Computed values

[PBEsol] beta-MoGe₂ in No. 139, Nb_Ge, site fraction 1/18: substitution energy = 1.47 eV
[vdW-DF-cx] MoTaS2Se2 in P-6m2, neutral Ta interstitial, 24-atom cell, from the pure elements (remark: doubtful: it includes the strain energy of another functional's geometry): formation energy = 0.23 eV
[TASK] CsMgAgS₂ in No. 67, S_Ag⁰, cell size N_atoms = 30: net spin moment of the cell = 0.997 μB, largest spin moment on one atom = 0.300 μB
[PET-MAD-S 1.6 (machine-learned potential)] Sr₂PdIn₂ in No. 12: volume = 29.7 Å³ per atom
[HSE06] ordered CsCl₀.₇₅Br₀.₂₅ in No. 221, V_Cl⁰, cell size N_atoms = 32: computed widest gap near the Fermi level = 4.573 eV, computed gap between filled and empty levels = 0.459 eV, net spin moment of the cell = 1 μB, largest spin moment on one atom = 0.010 μB
[rMS-RPBEl] Ca3Pd4Al4 in I-42m, neutral Pd vacancy, 33-atom cell, from the pure elements (remark: doubtful: it includes the strain energy of another functional's geometry): formation energy = 1.96 eV
[LAK] TaNi2Si2 in Fmmm: density of states within about 0.4 eV of the Fermi level = 0.477 states/eV per atom
[HSE06] TiNb₂ in No. 139, V_Ti⁰, supercell of 27 atoms, under niobium-rich conditions (remark: doubtful: it includes the strain energy of another functional's geometry): formation energy = 2.26 eV
[MACE-MPA-0 (machine-learned potential)] Mn₃NiSn₈ in No. 89 (remark: not the ground state): volume = 20.2 Å³ per atom
[HISS] (001) Ru₂CoAl₂ surface in No. 139, 7.0 Å thick: computed band gap = 0.00 eV
[vdW-DF-C09] (001) Nb₂B₃ surface in No. 63, 4.7 Å thick (remark: doubtful: it includes the strain energy of another functional's geometry): surface energy = 3.77 J/m²
[r²SCAN+SOC] CaLaPd5P2 in P4/mmm, Sr substituting for La, 1 in 4: density of states within about 0.4 eV of the Fermi level = 0.262 states/eV per atom
[HSE06] CrCu₈ in No. 139: density of states within about 0.2 eV of the Fermi level = 0.223 states/eV per atom, spin polarisation near the Fermi level = -16.55 %, largest spin moment on one atom = 3.820 μB
[HSE06] (100) Cs₂N₃Br surface in No. 127, 9.4 Å thick: electron affinity = 0.90 eV
[HSE06] SnZnGe2O6 in C2/c, (001) surface, 10.6 Å film: computed band gap = 3.50 eV
[HSE06] Nb2Ir2In in P4/mbm, (100) surface, 11.5 Å film (remark: doubtful: it includes the strain energy of another functional's geometry): surface energy = 2.47 J/m²